Computed values

DFT (r2SCAN) gives tetragonal LaGd(PO4)2 [I-4m2, tetragonal] an energy distance to the opposite-spin VBM of 0.00 eV.
DFT (r2SCAN) predicts that hexagonal Ti2TlC [P6_3/mmc, hexagonal] has a ρλ along the worst axis of 83.7 ×10⁻¹⁶ Ω m².
DFT (r2SCAN) gives cubic Sr2Rh [Fm-3m, cubic] an average QTAIM charge of Sr of 1.15 e and an average QTAIM charge of Rh of -2.30 e.
r2SCAN+U predicts that triclinic NaCuCoF5 [P-1, triclinic] has a first-neighbor distance r(Cu–F) of 1.89 Å, a first-neighbor distance r(Co–F) of 1.96 Å and a first-neighbor distance r(Na–F) of 2.18 Å.